{"formula": "orthorhombic RuGe3O8", "sg": "Immm", "case": "lattice fixed to that of RuIr3O8", "xc": "DFT (r2SCAN)", "magnetic moment [μB per atom]": 0.17}